Simulation summary

Crystal; Case; Theory; Remark; Δσ_ITS relative to the perfect crystal pulled along the same direction in its primitive cell [%]
the Σ3 (112)[1-10] symmetric tilt grain boundary in CsCl-type IrAl; pulled along its normal at 0 K with the lateral lattice held, 40-site bicrystal 4.2 Å across at its narrowest with boundaries 12 Å apart; r2SCAN; not checked against measurements; -12.0